Calculated properties

| formula | symmetry | theory | remark | result | observed |
|---|---|---|---|---|---|
| BaIn2BiSb | #166 | HSE06 with spin-orbit coupling | - | energy gap E_g from HSE06 with spin-orbit interaction 0.28 eV; signed inversion gap at the HSE06 level (positive if normal, negative if inverted) -0.88 eV | - |
| InGa3Sb4 | #5 | r2SCAN+rVV10 | - | theoretical energy band gap 0.36 eV | Ga0.75In0.25Sb (alloy, F-43m): band gap = 0.5 eV (polycrystal, 300 K, electrical and optical) |
| Nb2VSe6S3 | #11 | r2SCAN+D4 | - | average volume per atom 20.6 A^3/atom | - |
| YNb3O6 | #155 | r2SCAN | - | bulk modulus B 170 GPa | - |
| GeTeSe | #216 | r2SCAN+rVV10 | - | enthalpy of formation -0.03 eV atom⁻¹ | - |
| YSbSe4 | Pmn21 | r2SCAN+rVV10 | - | enthalpy of formation -1.04 eV atom⁻¹ | - |
| W4Fe4Si3As | #215 | r2SCAN | - | ρ_calc 10.98 g cm⁻³; E_compound − E_competing phases 141 meV per atom; atomisation energy per atom 5.69 eV atom⁻¹; total DOS at the Fermi energy 0.32 per eV per atom | - |
| Fe6BeGa | #141 | PBEsol | - | average volume per atom 10.7 A^3/atom | - |
| Mn9Te2Cl16 | #58 | a study of an altermagnet's splitting in HSE06 (with r2SCAN+rVV10's k-mesh correction) | from a coarse k-mesh | mean altermagnetic spin-splitting energy calculated with the HSE06 hybrid functional 0.110 eV | - |
| Ge2TcO6(21-30) surface | #162 | r2SCAN | - | surface energy 1.60 J m⁻² | - |
| PbCu2Se2 | #62 | r2SCAN+rVV10 | - | average volume per atom 20.1 A^3/atom | - |
| Zr3Co | #63 | PBEsol | - | bulk modulus B 111 GPa | - |
| Be4Ga2Ge3SiN10(111) surface | #5 | r2SCAN | may be polar | surface energy 2.53 J m⁻² | - |
| Mo2CoNi3Si3 | #62 | r2SCAN | - | average volume per atom 12.2 A^3/atom | - |
| NbPd3Te3 | Pnma | r2SCAN+rVV10 | - | average volume per atom 21.5 A^3/atom | - |
| Cu3FeGa2Rh2O9 | #187 | r2SCAN+U | - | maximum local magnetic moment 3.60 Bohr magnetons; J_s 0.00 T; min(E_non-FM) − E_FM -365 meV per magnetic atom | - |